DFT results

With r2SCAN+rVV10, we obtain for Na2SnS3 (#12) a density of 3.46 g/cm³, an energy above competing phases of -56 meV/atom and a cohesive energy of 3.55 eV/atom. In the lab, Na2SnS3 (α (low-temperature), monoclinic, C2/c) shows a density of 3.39 g/cm³ (experimental density).
Calculations on LuMg2 Laves phase with r2SCAN yield a density of 5.01 g/cm³, an energy above competing phases of -13 meV/atom, a cohesive energy of 2.63 eV/atom and a states at Fermi level of 0.76 per eV per atom.
With r2SCAN, we obtain for LiSbO3 (Fddd) a density of 5.07 g/cm³, an energy above competing phases of 18 meV/atom and a cohesive energy of 4.36 eV/atom.
With r2SCAN+rVV10, we obtain for Cu2WTe4 (I-42m) a density of 7.01 g/cm³, an energy above competing phases of 34 meV/atom and a cohesive energy of 3.87 eV/atom.